crystal  case  method  remark  result
a-InGaZnO₄ at a low density of 5.24 g/cm³  Zn atom (bonded to 4 O at 1.96 to 2.01 Å), sample 8, generated by quenching, no defect introduced  HSE06 on r2SCAN geometries  such values missed their lab check; a learned potential made the glass  quadrupole coupling C_Q of ⁶⁷Zn 23.2 MHz
amorphous SiO₂ with a methylated surface, used as a model of SiOCH, having 2.8 Si-CH₃ and 1.4 OH per square nanometer  reaction O-H* + Ru(PhEt)(Et-chd) → O-Ru(PhEt)(Et-chd·H)* (Ru(PhEt)(Et-chd) = (1-ethyl-1,4-cyclohexadiene)(ethylbenzene)ruthenium) at a full inhibitor layer of bis(dimethylamino)dimethylsilane (bound by SiMe2(NMe2)2 + H* → SiC4H12N* + C2H7N; 0.7 per nm²), supercell area of 1.45 nm²  HSE06-D3(BJ)//r2SCAN+rVV10  not checked against measurements; one patch of a glass that a learned potential made; the slab may have a lower form  transition-state energy (relative to the separated reactants) 1.15 eV; activation barrier (from the adsorbed state) 1.95 eV; shift of the transition-state energy by the inhibitor (inhibited less uninhibited surface, each at its best site) 0.65 eV; reaction energy (from the separated reactants to the adsorbed products) -0.03 eV